Task: estimate the HSE result for Rh in an interstitial position (Rh(i)) in corundum (Al2O3) (charge +1, spin 1, about S6 symmetry, nucleus: Al with 6 O at 1.83 to 2.06 Å, 2.84 Å from the atom with the most spin, mean of 6 alike).
Answer: ²⁷Al quadrupolar coupling constant 2.06 MHz, asymmetry parameter η 0.85, integrated spin magnetization in the atom's Voronoi volume -0.003 electrons, N_p↑ − N_p↓ in the atom's PAW sphere -0.001 electrons and d-orbital spin population in the atom's PAW sphere -0.001 electrons

Task: estimate the r2SCAN on HSE06 geometries result for the Ga-vacancy pair (Ga(Al)–V(N)) in aluminum nitride (AlN) (charge 0, spin 1/2, about C1 symmetry, nucleus: Al with 3 N at 1.89 to 1.91 Å, 2.96 Å from the atom with the most spin).
Answer: ²⁷Al quadrupolar coupling constant 9.61 MHz and integrated spin magnetization in the atom's Voronoi volume 0.079 electrons